First-principles data

Crystal; Symmetry; Case; Method; Nearest-neighbour distance d_NN of K (neighbour: S), charge -1 [Å]; Potassium displacement from the lattice site in the -1 charge state [Å]
Ge₄S₃Se; P-1, no. 2; potassium dopant on a germanium site (K_Ge), chemically ordered alloy, 2i site, 3 S neighbors, mean bond length 2.44 Å; HSE; 2.97; 0.46